Simulation summary

When tetragonal Na6CdO4 (space group P42/nmc, #137) is calculated with r2SCAN meta-GGA, the shortest Cd–O distance is 2.24 angstrom and the shortest Na–O distance is 2.25 angstrom.
We ran r2SCAN meta-GGA on Y2AgSi3 (space group Fmmm) and found that its Si–Si nearest-neighbor distance is 2.33 angstrom, its shortest Ag–Si distance is 2.40 angstrom, its shortest Y–Si distance is 3.06 angstrom and its shortest Y–Ag distance is 3.13 angstrom.
When monoclinic Na4CoCr3O8 (space group C2/m, #12) is calculated with r²SCAN+U, the shortest Co–O distance is 1.97 angstrom, the shortest Cr–O distance is 2.01 angstrom and the shortest Na–O distance is 2.32 angstrom.
We ran r2SCAN meta-GGA on tetragonal Pd3S (space group I-4, #82) and found that its shortest Pd–S distance is 2.36 angstrom.
When cubic Ra2LaIrO6 (space group Fm-3m, #225) is calculated with r2SCAN meta-GGA, the shortest Ir–O distance is 1.97 angstrom, the shortest La–O distance is 2.36 angstrom and the shortest Ra–O distance is 3.07 angstrom.
When orthorhombic TaO2Cl (space group Cmcm, #63) is calculated with r²SCAN+rVV10, the shortest Ta–O distance is 1.91 angstrom and the shortest Ta–Cl distance is 2.62 angstrom.
We ran r²SCAN+U on orthorhombic Rb2UBr5 (space group Pnma, #62) and found that its shortest U–Br distance is 2.96 angstrom and its shortest Rb–Br distance is 3.44 angstrom.
We ran r2SCAN meta-GGA on tetragonal Y2NiPt4Si3 (space group P-4m2, #115) and found that its shortest Pt–Si distance is 2.32 angstrom, its shortest Ni–Pt distance is 2.45 angstrom and its shortest Y–Pt distance is 3.11 angstrom.
We ran r2SCAN meta-GGA on CaAg6O8 (space group Fm-3m) and found that its shortest Ag–O distance is 2.07 angstrom and its shortest Ca–O distance is 2.44 angstrom.
When tetragonal UNTe (space group P4/nmm, #129) is calculated with r2SCAN meta-GGA, the shortest U–N distance is 2.26 angstrom and the shortest U–Te distance is 3.24 angstrom.
When hexagonal EuAgAs (space group P63/mmc, #194) is calculated with r2SCAN meta-GGA, the shortest Ag–As distance is 2.61 angstrom and the shortest Eu–Ag distance is 3.29 angstrom.
We ran r²SCAN+rVV10 on rhombohedral RbAmSe2 (space group R-3m, #166) and found that its shortest Am–Se distance is 2.94 angstrom and its shortest Rb–Se distance is 3.44 angstrom.
When monoclinic C14H14Cl2N4O4 (space group P21/c, #14) is calculated with r²SCAN+rVV10, the shortest C–Cl distance is 1.73 angstrom.
When Rb3K2PuO6 (space group C2/m) is calculated with r²SCAN+U, the shortest Pu–O distance is 2.02 angstrom, the shortest K–O distance is 2.73 angstrom and the shortest Rb–O distance is 2.77 angstrom.
When Fr2NiI4 (space group P21/m) is calculated with r²SCAN+U+rVV10, the shortest Ni–I distance is 2.59 angstrom and the shortest Fr–I distance is 3.87 angstrom.
When orthorhombic Tl2MgCl3F (space group Immm, #71) is calculated with r²SCAN+rVV10, the shortest Mg–F distance is 1.94 angstrom, the shortest Mg–Cl distance is 2.54 angstrom and the shortest Tl–Cl distance is 3.17 angstrom.
We ran r2SCAN meta-GGA on monoclinic Hf3CoTe (space group P21/m, #11) and found that its shortest Hf–Co distance is 2.44 angstrom and its shortest Hf–Te distance is 2.88 angstrom.
We ran r2SCAN meta-GGA on ErPdP (space group Pnma) and found that its shortest Pd–P distance is 2.52 angstrom and its shortest Er–P distance is 2.81 angstrom.
We ran r²SCAN+rVV10 on C12H14N4O4 (space group P-1) and found that its shortest H–N distance is 1.02 angstrom, its shortest C–H distance is 1.08 angstrom, its shortest O–N distance is 1.23 angstrom and its shortest C–N distance is 1.29 angstrom.
We ran r²SCAN+rVV10 on tetragonal Cs2Sr2BiP (space group P4mm, #99) and found that its shortest Sr–P distance is 3.08 angstrom, its shortest Sr–Bi distance is 3.34 angstrom, its shortest Cs–Bi distance is 3.69 angstrom and its shortest Cs–P distance is 3.75 angstrom.
When trigonal LiAgMoCl6 (space group P-31c, #163) is calculated with r²SCAN+U, the shortest Mo–Cl distance is 2.40 angstrom, the shortest Li–Cl distance is 2.54 angstrom and the shortest Ag–Cl distance is 2.74 angstrom.
We ran r2SCAN meta-GGA on cubic BaCaMgGa (space group F-43m, #216) and found that its shortest Ba–Mg distance is 3.47 angstrom, its shortest Ca–Ga distance is 3.47 angstrom and its shortest Ca–Mg distance is 3.47 angstrom.
We ran r2SCAN meta-GGA on tetragonal Sr2Rh3CuSn4 (space group P-4m2, #115) and found that its shortest Cu–Sn distance is 2.63 angstrom, its shortest Rh–Sn distance is 2.63 angstrom and its shortest Sr–Rh distance is 3.43 angstrom.
We ran r²SCAN+rVV10 on monoclinic Tl2ThSe3 (space group C2/m, #12) and found that its shortest Th–Se distance is 2.90 angstrom and its shortest Tl–Se distance is 3.16 angstrom.
When monoclinic Na3Mg2NpS6 (space group C2/m, #12) is calculated with r2SCAN meta-GGA, the shortest Np–S distance is 2.62 angstrom, the shortest Mg–S distance is 2.64 angstrom and the shortest Na–S distance is 2.86 angstrom.
When monoclinic Eu2SiS4 (space group P21, #4) is calculated with r2SCAN meta-GGA, the shortest Si–S distance is 2.12 angstrom and the shortest Eu–S distance is 2.92 angstrom.
We ran r2SCAN meta-GGA on monoclinic Li3FeH7 (space group Cm, #8) and found that its shortest Fe–H distance is 1.50 angstrom and its shortest Li–H distance is 1.82 angstrom.
When monoclinic C13H7Cl2F4Hg2NO2 (space group P21, #4) is calculated with r²SCAN+rVV10, the shortest H–C distance is 1.08 angstrom, the shortest N–O distance is 1.22 angstrom, the shortest C–F distance is 1.33 angstrom, the C–C nearest-neighbor distance is 1.38 angstrom, the shortest Hg–C distance is 2.06 angstrom and the shortest Hg–Cl distance is 2.33 angstrom.
We ran r2SCAN meta-GGA on monoclinic La4IrSb (space group P21/m, #11) and found that its shortest La–Ir distance is 2.85 angstrom and its shortest La–Sb distance is 3.33 angstrom.
When orthorhombic RuIrGaAl (space group Pmmm, #47) is calculated with r2SCAN meta-GGA, the shortest Ir–Al distance is 2.59 angstrom and the shortest Ru–Ga distance is 2.59 angstrom.
When orthorhombic ScIrGa2 (space group Cmcm, #63) is calculated with r2SCAN meta-GGA, the shortest Ir–Ga distance is 2.54 angstrom and the shortest Sc–Ir distance is 2.75 angstrom.
When hexagonal YHf2B6 (space group P6/mmm, #191) is calculated with r2SCAN meta-GGA, the B–B nearest-neighbor distance is 1.79 angstrom, the shortest Hf–B distance is 2.56 angstrom and the shortest Y–B distance is 2.59 angstrom.